First-principles data

La3ZnO4 (P-43m); r²SCAN; formation energy from the elements -2.6 eV/atom
PbSi11 (P3m1), Si-site Al (site 5 of 11), substitution level 1/44; PET-OMAD-S (machine-learned potential); energy of substitution 0.5 eV
(110)-oriented GeO2 surface (C2221), film thickness 13.2 Å; MACE-MPA-0 (machine-learned potential); surface energy γ 1.1 J/m^2
Sn3Ti5 (P63/mcm), neutral Ti vacancy defect (15-fold site), in the tin-rich limit, using a cell of 32 atoms; PBEsol; formation enthalpy 1.3 eV
perovskite LuLaO3, O-site Cl (4-fold site), 4.17% Cl doping; HSE06 (remark: doubtful: the k-mesh, or the interpolation on it, may be too coarse); theoretical maximum bandgap in the neighbourhood of the Fermi energy 5.738 eV; total spin magnetic moment of the cell 1 μB; highest spin magnetic moment among all atomic sites 0.166 μB; vs measured: undoped LuLaO3 (perovskite, Pnma): optical gap = 5.6 eV
(010)-oriented orthorhombic MgSiN2 surface (Pna21), film thickness 9.7 Å; PBE+D3(BJ) (remark: doubtful: it includes the strain energy of another functional's geometry); surface energy γ 2.4 J/m^2
(100)-oriented orthorhombic NiGe surface, film thickness 7.9 Å; LDA; surface energy γ 2.2 J/m^2
TiO2 (P3121), (10-11) surface, 7.8 Å film; r²SCAN; ionisation energy 8.3 eV; vs measured: TiO2 (phase not stated): ionisation energy = 7.3 eV
Cu2Ni (Immm); EAM (force field); average volume per atom 12 Å³ per atom
galena (PbS), Pb-site In, 12.5% In doping; PBE; cell length a 5.973 angstrom; avg. dopant–NN distance (6 neighbors) 2.928 angstrom; volume change per atom -1.709 %
pyrite-type ZnSe2; PBEsol; cell length a 6.234 angstrom; vs measured: a = 6.29 Å (pyrite, synthesized under high pressure)
(100)-oriented Mo3W2Nb surface (C2/m), film thickness 19.0 Å; r²SCAN; electron work function 4.1 eV
face-centered cubic Ac; r²SCAN; cell length a 5.702 angstrom; density ρ 8.134 g/cm^3; mean nearest-neighbour distance 4.032 angstrom; mean Ac–neighbor distance (12 nearest neighbors) 4.032 angstrom; vs measured: Ac (fcc, Fm-3m): density = 10.07 g/cm³ (298 K, X-ray)
(11-20)-oriented CrNaSe2 surface (R-3m), film thickness 7.4 Å; SevenNet-l3i5 (machine-learned potential); surface energy γ 0.6 J/m^2
Pt4Ag4MgPb3 (Pmm2); MACE-MPA-0 (machine-learned potential); ω_max(Γ) of the simulation cell 210.6 cm⁻¹
(001)-oriented Sc2YN3 surface (Cmcm), film thickness 7.0 Å; r2SCAN+D3(BJ)-ATM; ionisation energy 3.4 eV
ZnSe, (110) thin film, roughly 8 angstroms thick; PBEsol+D3(BJ); ionisation energy 5.7 eV
(001)-oriented FeSi-type RuSi surface (P213), film thickness 9.5 Å; PBE; electron work function 4.6 eV
WTi5C6 (C2/m), (100) surface, 19.2 Å film; LDA; mean nearest-neighbour distance 2.100 angstrom; film thickness measured between the outermost atomic centers 17.10 angstrom; minimum distance between any two atoms 2.038 angstrom
ordered Hf0.5Ti0.5S2 (P2/m), isolated sheet, 2-layer stack; LDA; theoretical Eg (direct) 0.236 eV
(001)-oriented ordered RuGe0.5Si0.5 surface (P21), film thickness 9.7 Å; PBEsol; electron work function 4.7 eV
(100)-oriented PbFCl-type BaHCl surface, film thickness 4.3 Å; HSE06@PBE; theoretical Eg (direct) 5.105 eV
BiLi9Sb2 (Immm); PBEsol; longitudinal sound speed in the polycrystalline material 4.075 km s⁻¹; shear sound speed (polycrystalline) 2.541 km s⁻¹; Debye temperature (elastic) 321.1 K
HfTe2, neutral Hf vacancy defect in a sheet, in the tellurium-rich limit, using a cell of 36 atoms; PET-MAD-S 1.6 (machine-learned potential); formation enthalpy 2.7 eV
MoSSe (P63mc), sheet, 3 layers; HSE06@PBE (remark: doubtful); ionisation energy 4.0 eV
Mg5ZnO6 (C2/m); PBE+D3(BJ); theoretical maximum bandgap in the neighbourhood of the Fermi energy 3.489 eV; theoretical E_LUMO − E_HOMO 3.489 eV
GdInN2 (R-3m), neutral Gd-on-In antisite, 28-atom cell; PBE; total spin magnetic moment of the cell 56 μB; highest spin magnetic moment among all atomic sites 6.763 μB
(001)-oriented alpha-Ti3O5 surface, film thickness 9.7 Å; LDA; surface energy γ 1.3 J/m^2
(100)-oriented CoFe3 surface (Pmma), film thickness 4.0 Å; LDA; net magnetization 2.4 μB per atom
Nb6CN2 (P-3m1), neutral N vacancy defect, 36-atom supercell; PBE; DOS within ~0.4 eV of EF 0.544 states/eV per atom
(0001)-oriented beta-Ge3N4 surface, film thickness 6.2 Å; HSE06@PBE; ionisation energy 7.1 eV
Sn2TaSe6, isolated sheet; PBE; DOS within ~0.4 eV of EF 0.252 states/eV per atom